Calculated properties

Compound & Case & Method & Remark & Result \\
\hline
Co(0001)/w-ZnO(0001)/Co(0001) junction in short circuit & 8 cation layers, hexagonal close-packed Co strained to fit the film, sharp single-domain model & PBEsol on r2SCAN+rVV10 geometries & the same calculation in r2SCAN+rVV10 missed its lab check; an electrode reconstructed; carriers spilled into the film in r2SCAN+rVV10, so barriers and fields reflect a pinned band edge, not the interface; includes any change in the interface's bonding & change in the electron barrier on polarization switching (pointing away from the electrode minus toward it) -0.72 eV \\
a shorted capacitor of polar (Pca21) Hf0.5Zr0.5O2 (001) on Ti-ended TiN(111) and under Al(111) & 8 cation planes thick, ordered alloy, rock-salt TiN and fcc Al strained to fit the film, abrupt single-domain model, polarization counted from cubic fluorite, at the bottom electrode & TASK on r2SCAN+rVV10 geometries & the same calculation in r2SCAN+rVV10 missed its lab check; the top electrode is strained by up to 6.9%; an electrode reconstructed; includes any change in the interface's bonding & change in the electron barrier on polarization switching (pointing away from the electrode minus toward it) 0.80 eV \\
shorted capacitor of wurtzite Al0.67Sc0.33N (0001) on Mo(110) and under Ru(0001) & 8 cation planes thick, ordered alloy with zigzag chains of the rarer cation, bcc Mo and hcp Ru strained to fit the film, abrupt single-domain model, at the top electrode & PBEsol on r2SCAN+rVV10 geometries & the same calculation in r2SCAN+rVV10 missed its lab check; includes any change in the interface's bonding & change in the electron barrier on polarization switching (pointing away from the electrode minus toward it) -0.07 eV \\
shorted FeCAP made of (001)-oriented Pca21 Hf0.5Zr0.5O2 and W(110) electrodes & 8 cation planes thick, ordered alloy, bcc W strained to fit the film, abrupt single-domain model, polarization counted from cubic fluorite, with Sr in place of all the outermost cations and 1 O removed for each outermost cation at its top interface, at the bottom electrode & PBEsol on r2SCAN+rVV10 geometries & the same calculation in r2SCAN+rVV10 missed its lab check; includes any change in the interface's bonding & change in the electron barrier on polarization switching (pointing away from the electrode minus toward it) -0.18 eV \\
Nb(111)/w-AlN(0001)/Nb(111) capacitor in short circuit & single-domain film of 8 cation layers, sharp interfaces, bcc Nb electrodes strained to the film lattice & r2SCAN+rVV10 & this method missed its lab check; an electrode reconstructed; includes any change in the interface's bonding & change in the electron barrier on polarization switching (pointing away from the electrode minus toward it) -0.22 eV; effective screening length -0.007 Å \\
Ru(0001)/w-AlN(0001)/Ru(0001) junction in short circuit & 8 cation planes thick, hcp Ru strained to fit the film, abrupt single-domain model, with 1 N added for each outermost cation at its top interface, at the bottom electrode & r2SCAN+rVV10 & this method missed its lab check; includes any change in the interface's bonding & change in the electron barrier on polarization switching (pointing away from the electrode minus toward it) -0.08 eV; effective screening length -0.003 Å \\
shorted capacitor of wurtzite Al0.67Sc0.33N (0001) on Pt(111) and under Zr-ended ZrN(111) & 8 cation planes thick, ordered alloy with zigzag chains of the rarer cation, fcc Pt and rock-salt ZrN strained to fit the film, abrupt single-domain model, at the top electrode & spin-polarized r2SCAN+rVV10 on geometries relaxed without spin & the same calculation in r2SCAN+rVV10 missed its lab check; includes any change in the interface's bonding & change in the electron barrier on polarization switching (pointing away from the electrode minus toward it) 0.59 eV \\
CoSi2(001)/Pca2_1-Hf0.5Zr0.5O2(001)/CoSi2(001) junction in short circuit with Si termination of both electrodes & 8 cation planes thick, ordered alloy, fluorite-type CoSi2 strained to fit the film, abrupt single-domain model, polarization counted from cubic fluorite, with 1/2 O removed and 1/2 N added for each outermost cation at its top interface, at the bottom electrode & r2SCAN+rVV10 & this method missed its lab check; the electrode is strained by up to 5.1%; includes any change in the interface's bonding & change in the electron barrier on polarization switching (pointing away from the electrode minus toward it) 0.07 eV; effective screening length 0.005 Å \\
Pca2_1 Hf0.5Zr0.5O2(111) ferroelectric capacitor with Ir(111) electrodes under short-circuit boundary conditions & 6 cation planes thick, ordered alloy, fcc Ir strained to fit the film, abrupt single-domain model, polarization counted from cubic fluorite, with 1 O removed for each outermost cation at its top interface, at the top electrode & TASK on r2SCAN+rVV10 geometries & the same calculation in r2SCAN+rVV10 missed its lab check; includes any change in the interface's bonding & change in the electron barrier on polarization switching (pointing away from the electrode minus toward it) 0.36 eV \\
MFM capacitor of tetragonal (P4mm) PbZr0.5Ti0.5O3 (001) with its Ni-terminated NiAl(001) top and bottom electrodes shorted & 16 cation planes thick, ending in (Zr,Ti)O2 below and PbO above, ordered alloy, CsCl-type NiAl strained to fit the film, abrupt single-domain model, at the bottom electrode & PBEsol with a finer k-mesh on r2SCAN+rVV10 geometries & the same calculation in r2SCAN+rVV10 missed its lab check; carriers spilled into the film in r2SCAN+rVV10, so barriers and fields reflect a pinned band edge, not the interface; includes any change in the interface's bonding & change in the electron barrier on polarization switching (pointing away from the electrode minus toward it) 1.36 eV \\
shorted FeCAP made of (111)-oriented Pca21 ZrO2 and Ru(0001) electrodes & 6 cation planes thick, hcp Ru strained to fit the film, abrupt single-domain model, polarization counted from cubic fluorite, with 1/2 F added for each outermost cation at its top interface, at the top electrode & RPBE on r2SCAN+rVV10 geometries & the same calculation in r2SCAN+rVV10 missed its lab check; rough, as the potential in the film isn't linear; includes any change in the interface's bonding & change in the electron barrier on polarization switching (pointing away from the electrode minus toward it) -0.24 eV \\
a shorted capacitor of polar (Pca21) HfO2 (001) between Hf-ended HfN(111) electrodes & 8 cation planes thick, rock-salt HfN strained to fit the film, abrupt single-domain model, polarization counted from cubic fluorite & LDA on r2SCAN+rVV10 geometries & the same calculation in r2SCAN+rVV10 missed its lab check; the electrode is strained by up to 5.8%; includes any change in the interface's bonding & change in the electron barrier on polarization switching (pointing away from the electrode minus toward it) -0.71 eV \\
shorted FeCAP made of (111)-oriented Pca21 Hf0.5Zr0.5O2 and Ru(0001) electrodes & 6 cation planes thick, ordered alloy, hcp Ru strained to fit the film, abrupt single-domain model, polarization counted from cubic fluorite, with Al in place of the metal of the electrode's first plane at its top interface, at the top electrode & PBEsol with a finer k-mesh on r2SCAN+rVV10 geometries & the same calculation in r2SCAN+rVV10 missed its lab check; includes any change in the interface's bonding & change in the electron barrier on polarization switching (pointing away from the electrode minus toward it) -0.22 eV \\
a shorted capacitor of polar (Pca21) HfO2 (001) between Ti-ended TiN(111) electrodes & 8 cation planes thick, rock-salt TiN strained to fit the film, abrupt single-domain model, polarization counted from cubic fluorite, with 1/2 O removed and 1/2 N added for each outermost cation at its top interface, at the bottom electrode & PBEsol on r2SCAN+rVV10 geometries & the same calculation in r2SCAN+rVV10 missed its lab check; a band edge is near the Fermi level in r2SCAN+rVV10, so carriers may spill into the film; electrons in the film probably pin an interface's barrier; includes any change in the interface's bonding & change in the electron barrier on polarization switching (pointing away from the electrode minus toward it) -0.26 eV \\
shorted FeCAP made of (001)-oriented Pca21 Hf0.5Zr0.5O2 and Mo(110) electrodes & 8 cation planes thick, ordered alloy, bcc Mo strained to fit the film, abrupt single-domain model, polarization counted from cubic fluorite, with Sr in place of all the outermost cations and 1 O removed for each outermost cation at its top interface, at the bottom electrode & PBEsol with a finer k-mesh on r2SCAN+rVV10 geometries & the same calculation in r2SCAN+rVV10 missed its lab check; includes any change in the interface's bonding & change in the electron barrier on polarization switching (pointing away from the electrode minus toward it) 0.38 eV \\
a shorted capacitor of wurtzite GaN (0001) between N-ended VN(111) electrodes & 8 cation planes thick, rock-salt VN strained to fit the film, abrupt single-domain model & RPBE on r2SCAN+rVV10 geometries & the same calculation in r2SCAN+rVV10 missed its lab check; an electrode reconstructed; sensitive to spin; includes any change in the interface's bonding & change in the electron barrier on polarization switching (pointing away from the electrode minus toward it) -0.26 eV \\